Simulation summary

Within r2SCAN, SiGe (space group F-43m) doped with O to 1.5×10²¹ cm⁻³ (6.25% substitution of Ge) (ordered alloy, periodic array of neutral dopants, at the undoped r2SCAN lattice, site symmetry mm2, no spin-orbit coupling) (remark: not checked against measurements; the host is distorted throughout the cell; its carriers are neither clearly free nor bound) is found to have a ΔE_CBM (doped minus undoped, host cores aligned) of -0.042 eV, an unfolded spectral weight of the conduction band minimum of 83 % and an O contribution to the conduction band minimum of 3.2 %.
Within TASK on r²SCAN geometries, SiGe (F-43m) with Mn on 6.25% of the Ge sites (1.5×10²¹ cm⁻³) (ordered alloy, periodic array of neutral dopants, at the undoped r2SCAN lattice, no spin-orbit coupling) (remark: not checked against measurements; its carriers are neither clearly free nor bound) is found to have a ΔE_CBM (doped minus undoped, host cores aligned) of 0.053 eV, an unfolded spectral weight of the conduction band minimum of 72 %, a Mn contribution to the conduction band minimum of 19 % and a CBM spin splitting (minority − majority) of -0.344 eV.
Within r2SCAN, GaN (hexagonal, P63mc) with 6.25% Ca occupancy on the Ga site (2.7×10²¹ cm⁻³) (neutral dopants in a periodic supercell, undoped r2SCAN lattice parameters, without SOC) (remark: not checked against measurements) is found to have a ΔE_CBM (doped minus undoped, host cores aligned) of 0.127 eV, an unfolded spectral weight of the conduction band minimum of 94 %, a Ca contribution to the conduction band minimum of 0.4 % and a CBM spin splitting (minority − majority) of 0.037 eV.
2H-WSe2:Mn (P63/mmc, [Mn] = 6.7×10²⁰ cm⁻³, 4.17% of W sites) (layered bulk, q = 0 dopants in a periodic supercell, cell fixed at the host r2SCAN+rVV10 lattice, dopant site mm2, spin-orbit coupling not included) was studied in TASK on r²SCAN+rVV10 geometries (remark: not checked against measurements; another form is close in energy, and other methods may prefer it), where its ΔE_CBM (doped minus undoped, host cores aligned) equals 0.043 eV, its unfolded spectral weight of the conduction band minimum equals 83 %, its Mn contribution to the conduction band minimum equals 0.7 % and its CBM spin splitting (minority − majority) equals -0.063 eV.
Zn-substituted cubic BN (F-43m) ([Zn] = 5.3×10²¹ cm⁻³, 6.25% of B sites) (neutral dopants in a periodic supercell, undoped r2SCAN lattice parameters, without SOC) was studied in r2SCAN (remark: not checked against measurements; its carriers are neither clearly free nor bound), where its ΔE_CBM (doped minus undoped, host cores aligned) equals 0.236 eV, its unfolded spectral weight of the conduction band minimum equals 92 % and its Zn contribution to the conduction band minimum equals 9.6 %.
SiGe (space group F-43m) doped with 3.7×10²⁰ cm⁻³ Cd occupying 1.56% of the Ge sublattice (ordered alloy, periodically repeated neutral dopants, lattice constants fixed at the undoped r2SCAN values, no SOC) was studied in TASK on r²SCAN geometries (remark: not checked against measurements; its carriers are neither clearly free nor bound), where its ΔE_CBM (doped minus undoped, host cores aligned) equals 0.040 eV, its unfolded spectral weight of the conduction band minimum equals 98 %, its Cd contribution to the conduction band minimum equals 0.5 % and its CBM spin splitting (minority − majority) equals 0.002 eV.
Within TASK on r²SCAN geometries, Si3Ge (P-4m2) with a substitutional Cd concentration of 7.5×10²⁰/cm³ (2.08% of Si lattice sites) (ordered alloy host, neutral dopants in a periodic supercell, site with 2 Si and 2 Ge neighbors, lattice fixed at undoped r2SCAN values, C_2v site, without spin-orbit coupling) (remark: not checked against measurements; another form is close in energy, and other methods may prefer it; its carriers are neither clearly free nor bound) is found to have a ΔE_CBM (doped minus undoped, host cores aligned) of 0.069 eV, an unfolded spectral weight of the conduction band minimum of 95 % and a Cd contribution to the conduction band minimum of 1.0 %.